r2SCAN gives Bi substituting for Ge in Si2GeSn [P-3m1] (1 in 8) a substitution energy E_sub of 1.24 eV.